Compound, Symmetry, System, Method, Result
SrHOCl, P6_3mc, -, HSE06, lattice parameter a 4.161 angstrom; unit-cell parameter c 10.03 angstrom; volumetric mass density 3.094 g/cm^3; average nearest-neighbor distance ⟨dNN⟩ 1.816 angstrom; shortest H nearest-neighbour distance 0.966 angstrom; maximum distance from H to its first-shell neighbors 0.966 angstrom
Sr2UCu2S5, C2/m, +3% uniaxial strain along [001], PBEsol, lattice parameter a 12.81 angstrom; b lattice parameter 3.882 angstrom; unit-cell parameter c 9.440 angstrom; volumetric mass density 5.550 g/cm^3; average nearest-neighbor distance ⟨dNN⟩ 2.465 angstrom; shortest U nearest-neighbour distance 2.650 angstrom